First-principles data

PBEsol gives AuCu₂Ag₅ (Pmm2, #25) a ΔE_f of 0.0 eV per atom.
HSE06 gives ScNiZnAl (Imm2) an average DOS within approximately ±0.4 eV of the Fermi level of 0.344 states/eV per atom.
HSEsol predicts that a thin (101)-oriented layer of Al₂CuSc₃ (approximately 12 Å thick, {310} in cubic notation, with magnesium replacing the outermost aluminum) has an E_vac − E_F of 3.1 eV.
BEEF-vdW predicts that NiBa₂Te₄O₁₀Cl₂ (P1̄, #2) has a largest local magnetic moment (spin contribution) of 1.525 Bohr magnetons.
r2SCAN predicts that the C_N× defect (next to 6 Ta) in MoTaCN (P3m1, #156) (32 atoms per supercell) has an average DOS within approximately ±0.4 eV of the Fermi level of 0.334 states/eV per atom.
r2SCAN gives TaCs₂F₂Br₄ (C2/m, #12) a unit-cell edge length a of 10.17 angstrom, a lattice parameter b of 10.86 angstrom, a cell parameter along the c axis of 7.383 angstrom, a mass per unit volume of 4.436 g/cc, a mean nearest-neighbor separation of 2.529 angstrom and a lattice angle β of the conventional cell of 132.4 deg.
PBEsol gives the (100) face of Ni₅Ge (Cmmm, #65) (slab thickness = 10.6 Å) an average DOS within approximately ±0.2 eV of the Fermi level of 1.264 states/eV per atom, a spin polarization near the Fermi level of -31.52 % and a largest local magnetic moment (spin contribution) of 0.320 Bohr magnetons.
r2SCAN gives the (100) face of Ca₄Sr₃Ba₂ (C2/m, #12) (slab thickness = 8.3 Å) a mean nearest-neighbor separation of 3.999 angstrom, a film thickness t from the outermost nuclear positions of 6.840 angstrom and a minimum nearest-neighbour distance of 3.930 angstrom.
SG4 gives the (001) face of Nb₄O₅ (P4₂/nmc, #137) (slab thickness = 9.6 Å) an average DOS within approximately ±0.2 eV of the Fermi level of 0.386 states/eV per atom.
PBEsol predicts that the Mn_Pt defect (5-fold site) in Pt₂MoSi₃ (Pmc2₁, #26) (x_Mn = 25%) has an average DOS within approximately ±0.4 eV of the Fermi level of 0.344 states/eV per atom, a spin polarization near the Fermi level of -36.19 %, a total spin magnetic moment of the cell of 2.342 Bohr magnetons and a largest local magnetic moment (spin contribution) of 2.193 Bohr magnetons.
HSE12 predicts that the (110) surface of MgTiIrAl (F-43m) (4.4 Å film) has a calculated lowest direct bandgap of 0.677 eV.
r2SCAN predicts that the (110) surface of Sr2P2O7 (C2/m) (5.7 Å film) has a surface formation energy of 0.7 J m⁻².
PET-OMat-S (machine-learned potential) predicts that the Ag_Ti defect in C54-titanium disilicide (on 1 of 12 sublattice sites) has a substitution energy of 3.6 eV.
OFR2 predicts that the (110) face of AlCu₂Y₃ (P4/mmm, #123) (slab thickness = 9.7 Å) has an E_vac − E_F of 3.3 eV.
MEAM (force field) predicts that PdCu4 (C2/m) has a lowest optical phonon frequency at Γ (imaginary shown as negative) of 153.9 cm-1.
SevenNet-l3i5 (machine-learned potential) gives Ga₃Co₆Fe (P2₁/m, #11) a mean atomic volume of 12 Å^3/atom.
rev-vdW-DF2 predicts that WNbS₄ (Cm, #8) has a ΔE_f of -1.1 eV per atom.
HSE06 gives the V_Sr× defect in PdSrGe₃ (I4mm, #107) (25 atoms per supercell) an average DOS within approximately ±0.4 eV of the Fermi level of 0.328 states/eV per atom.
r2SCAN predicts that CoPd₂K₂S₄ (Fmmm, #69) has a largest local magnetic moment (spin contribution) of 1.084 Bohr magnetons.
r2SCAN+rVV10 gives the Ti_Sn defect in rock-salt stannous selenide (Fm3̄m, #225) (on 1 of 16 sublattice sites) (remark: doubtful: the moment doesn't fit the electron count, so bands are partly filled on this k-mesh) a total spin magnetic moment of the cell of 1.879 Bohr magnetons and a largest local magnetic moment (spin contribution) of 1.500 Bohr magnetons.
r2SCAN gives WTa (P4/nmm, #129) a unit-cell edge length a of 3.209 angstrom and a cell parameter along the c axis of 6.537 angstrom.
PBEsol+DMFT predicts that the Hg_Au defect in AgAuRhY (Pmmm, #47) (on 1 of 8 sublattice sites) has a largest long-lived d-shell local moment in the paramagnetic state of 0.037 Bohr magnetons and a largest instantaneous d-shell moment m_inst of 1.141 Bohr magnetons.
GW (G₀W₀@r2SCAN) predicts that the As_Ga defect in hexagonal GaYO₃ (P6₃cm, #185) (on 1 of 6 sublattice sites) has a calculated largest eigenvalue gap in the neighborhood of the Fermi level of 3.653 eV and a calculated E_gap (HOMO-LUMO) of 3.653 eV.
r2SCAN+SOC gives the Bi_P defect in WPdP₂ (P6₃/mmc, #194) (on 1 of 16 sublattice sites) (remark: doubtful: it includes the strain energy of another functional's geometry) a substitution energy of 2.6 eV.